(001) tetragonal As2CaPd2 surface in I4/mmm, Ca-terminated, with As beneath and, on the other side, As-terminated, with 2 Pd beneath by DFT-r2SCAN => average surface energy of the two slab faces 0.90 J/m^2, tensile surface stress averaged over both faces and all in-plane directions 0.6 N/m
β-Ga2O3 in C2/m, F(i) migration, charge state +1 by DFT-HSE06 (remark: The lowest form's or the saddle's largest moves, in the smaller cell and then in HSE06, add up to over 0.8 Å, so HSE06's value is less sure; At the highest saddle the closed shell isn't the lowest electronic state) => migration barrier Em in the [0 1 0] direction 1.94 eV
(100) triclinic Ba2O7V2 surface in P-1, terminated by a half layer of O, with O beneath, from the bulk band edges by DFT-HSE06 => conduction band minimum below the vacuum level 3.0 eV
(210) cubic Hf3N4Sc surface in Pm-3m, terminated by a half layer of Hf2N2, with ScHfN2 beneath by DFT-r2SCAN => work function φ 2.5 eV